Calculated properties

Pt₅Ni₄(001) in C2/m (15.1 Å thick film) was studied in PBEsol+DMFT, where its maximum PM-phase persistent d-shell moment equals 0.593 μ_B, its instantaneous d-shell moment (maximum over sites) equals 1.070 μ_B and its mass enhancement m*/m equals 1.743.
ordered AlP₀.₄As₀.₄Sb₀.₂(010) in Cm (8.0 Å thick film) was studied in SCAN, where its EA equals 4.23 eV.
A (101̄0)-oriented film of CaHgSn (t ≈ 8 Å, outermost Hg atoms replaced with Au) was studied in GGA-PBEsol, where its mean NN distance equals 2.844 Å, its vertical distance between the top and bottom atoms equals 7.249 Å and its substituent–host NN distance in the slab equals 2.694 Å.
Within GGA-PBEsol, Ta₃Mo₅(100) in I4mm (9.0 Å thick film) is found to have a mean density of states in a window of roughly ±0.2 eV centred on EF of 0.783 states/eV per atom.
Within r²SCAN, a neutral Se-on-Te antisite (site 2 of 2) in Pt2S2SeTe in Cm (36-atom cell) (remark: doubtful: the average over energy may be far from the value at the Fermi level itself, and can even change the other way) is found to have a mean density of states in a window of roughly ±0.4 eV centred on EF of 0.162 states/eV per atom.
Ca₂RhF₈(001) in C2/m (4.2 Å thick film) was studied in HSE12s, where its computed band-gap energy equals 3.13 eV.
A neutral Ta vacancy in TaNb₂WC₃ in R3m (28-atom host supercell) was studied in GGA-PBEsol, where its mean density of states in a window of roughly ±0.4 eV centred on EF equals 0.450 states/eV per atom.
The (001) surface of potassium tetrahydridoborate (KBH₄) in P4₂/nmc (16.3 Å thick film) was studied in HSE, where its surface energy γ equals 0.11 J/m².
WCoNi₂Si₅(112̄0) in P3m1 (5.6 Å thick film) was studied in GGA-PBEsol, where its workfunction equals 4.78 eV.
Within HSEsol, Ge2SnTe4 in P-1 is found to have a mean density of states in a window of roughly ±0.4 eV centred on EF of 0.319 states/eV per atom.
Ba4SiGeO8 in Pm was studied in GGA-PBEsol, where its cell volume per atom equals 17.2 Å3/atom.
Y₃NbRu₄(110) in P4/mmm (11.6 Å thick film) was studied in HISS, where its mean density of states in a window of roughly ±0.2 eV centred on EF equals 0.413 states/eV per atom.
A neutral Zr vacancy (6-fold site) in Zr₃Ge₂ in P4/mbm (30-atom host supercell) was studied in HSE, where its mean density of states in a window of roughly ±0.4 eV centred on EF equals 0.568 states/eV per atom.
Within r²SCAN+rVV10, Ca₂IrNi₄Sb₃ in C222 is found to have a mean density of states in a window of roughly ±0.4 eV centred on EF of 0.801 states/eV per atom.
Sr₂MgAu(110) in P4/mmm (13.4 Å thick film) was studied in HSE (remark: doubtful: it includes the strain energy of another functional's geometry), where its surface energy γ equals 0.47 J/m².
Within r²SCAN, Zr₂AuAg(110) in P4mm (9.8 Å thick film) is found to have a mean NN distance of 2.826 Å, a film thickness (nucleus to nucleus) of 7.603 Å and a shortest interatomic distance of 2.754 Å.